Simulation summary

compound, symmetry, system, functional, result
Zr2Fe3Ni, P1, (1-11) surface, r²SCAN, E_surf 2.36 J m-2
rhombohedral AlHf3C2, #166, -, r²SCAN, shear modulus 132 GPa; Young's modulus 313 GPa